transition-state theory on optB88-vdW//r2SCAN+rVV10 (no better than guessing on published processes) run on bare Ru(0001) versus β-Si3N4(0001) with 6.0 OH and 6.0 NH per nm², initial uptake of bis(cyclopentadienyl)ruthenium with no inhibitor, precursor at 10 Pa (remark: r2SCAN+rVV10 missed its lab check on sticking probabilities; first steps on ideal surfaces, not a film's selectivity; the slab has a lower form; this approach missed its lab check on selectivity; uptake on Ru(0001) may be too high) finished: log10 of the uptake rate on Ru(0001) over that on hydroxylated Si3N4 at 150 °C = 19.5, log10 of the uptake rate on Ru(0001) over that on hydroxylated Si3N4 at 250 °C = 15.5, log10 of the uptake rate on Ru(0001) over that on hydroxylated Si3N4 at 350 °C = 12.8